[r²SCAN] O50P2W15 (space group R-3): calculated smallest direct band-gap energy E_g,dir = 2.53 eV
[HSE] As2Be3SiTe2 (space group Cmm2): calculated smallest direct band-gap energy E_g,dir = 1.02 eV
[HSE] MoO6Sr3 (space group P2_1/c): calculated smallest direct band-gap energy E_g,dir = 3.75 eV
[HSE] O6ScTa3 (space group P6_3/mcm): calculated smallest direct band-gap energy E_g,dir = 1.75 eV
[HSE] B3CuS3Se (space group C2/m): calculated smallest direct band-gap energy E_g,dir = 2.35 eV
[HSE] Zn5SeS4 (space group I-4m2): calculated smallest direct band-gap energy E_g,dir = 3.05 eV, calculated fundamental gap including spin–orbit effects = 2.97 eV
[HSE] Bi2Hf4Ir3Pt2ScSn2Te (space group Cm): calculated smallest direct band-gap energy E_g,dir = 0.72 eV
[HSE] AlAs4GaGeHg (space group P222): calculated smallest direct band-gap energy E_g,dir = 0.17 eV
[HSE] CsPrMgCd2S5 (space group P3m1) (remark: 4f levels left out): calculated smallest direct band-gap energy E_g,dir = 2.97 eV, calculated fundamental gap including spin–orbit effects = 2.93 eV
[r2SCAN+rVV10] HfS3Sn (space group Cmc2_1): calculated smallest direct band-gap energy E_g,dir = 1.41 eV
[HSE] MgH2 (magnesium dihydride) (space group P-3m1): calculated smallest direct band-gap energy E_g,dir = 5.91 eV
[HSE] Br2OSr2 (space group Ibam): calculated smallest direct band-gap energy E_g,dir = 4.78 eV